Computed values

- SnCu2BaSeS3 in P1: r2SCAN+rVV10 and r2SCAN largest shear thickness coupling k2 3.1 %, largest clamped film e31f 0.35 C/m², largest harvesting figure 1.3 GPa
- RuSeS in P213: DFT (r2SCAN) largest shear thickness coupling k2 0.0 %, largest clamped film e31f 0.05 C/m², largest harvesting figure 0.01 GPa
- MgAs4 (magnesium arsenide) in P41212: DFT (r2SCAN) largest shear thickness coupling k2 0.1 %, largest clamped film e31f 0.10 C/m², largest harvesting figure 0.1 GPa
- Ba2ZnTe2F2 in P-4m2: r2SCAN+rVV10 and r2SCAN largest shear thickness coupling k2 0.1 %, largest clamped film e31f 0.07 C/m², largest harvesting figure 0.05 GPa